Simulation summary

Formula, Symmetry, Functional, Remark, ΔH_f [eV per atom]
CaSrO2, P4/mmm, SCAN, doubtful: it includes the strain energy of another functional's geometry, -3.1
tetragonal Pb2CoHgO4, "P4/mmm, tetragonal", r²SCAN, doubtful: it includes the strain energy of another functional's geometry, -0.9
cubic CrRh2O4, "Fd-3m, cubic", GGA-PBE, doubtful: it includes the strain energy of another functional's geometry, -0.7
trigonal AuScAsCl, "P3m1, trigonal", rev-vdW-DF2, -, -0.7